Within WC, HfNb2N3 in #12 is found to have a density of states within about 0.4 eV of the Fermi energy of 0.319 states/eV per atom. Li2NbSe2 in #115 (P-4m2 site ordering, fraction of unlike pairs = 100%) was studied in r2SCAN, where its density of states within about 0.4 eV of the Fermi energy equals 0.731 states/eV per atom and its relative energy vs. the P-4m2 ordering with 67% heteroatomic pairs equals -9.261 meV atom⁻¹. Within PBEsol, Ti7NbN8 in #12 (+1% [100] uniaxial strain) is found to have a density of states within about 0.4 eV of the Fermi energy of 0.418 states/eV per atom, a strain-induced change in total energy of 1.185 meV atom⁻¹ and a stress along the uniaxial loading direction (positive for tension) of 4.038 GPa. Within PBE, HfWO4 in Pc is found to have a density of states within about 0.4 eV of the Fermi energy of 0.364 states/eV per atom. silver gallium ditelluride in #31 was studied in PBEsol, where its density of states within about 0.4 eV of the Fermi energy equals 0.124 states/eV per atom and its ΔE vs. I-42d order equals 56.79 meV atom⁻¹. PbRuO4 in #113 was studied in PBE (remark: doubtful: the average over energy may be far from the value at the Fermi level itself, and can even change the other way), where its density of states within about 0.4 eV of the Fermi energy equals 0.406 states/eV per atom. Within r2SCAN, Mg4Ir10CoNiB4 in #83 ((001) in-plane biaxial strain of -2.4%) is found to have a density of states within about 0.4 eV of the Fermi energy of 0.411 states/eV per atom, a spin polarization around the Fermi energy of -14.54 % and a max. atomic spin moment ms of 2.239 μB. Within PBEsol, TaNbO4 in Pmmm (-1.2% uniaxial strain along [010]) is found to have a density of states within about 0.4 eV of the Fermi energy of 0.441 states/eV per atom and a stress along the uniaxial loading direction (positive for tension) of -5.452 GPa.